First-principles data

## RbV(HPO3)2 (Cmc21)
r2SCAN+U results
4p-projected electron count per Rb site in the occupied bands: 6.0
centroid of the occupied Rb 4p PDOS (E_VBM = 0): -10.14 eV
3d-projected electron count per V site in the occupied bands: 3.0
centroid of the occupied V 3d PDOS (E_VBM = 0): -2.49 eV
1s-projected electron count per H site in the occupied bands: 1.1
centroid of the occupied H 1s PDOS (E_VBM = 0): -5.57 eV

## perovskite sodium manganese trifluoride
r2SCAN+U results
3d-projected electron count per Mn site in the occupied bands: 5.1
centroid of the occupied Mn 3d PDOS (E_VBM = 0): -1.62 eV
2p-projected electron count per F site in the occupied bands: 5.8
centroid of the occupied F 2p PDOS (E_VBM = 0): -4.19 eV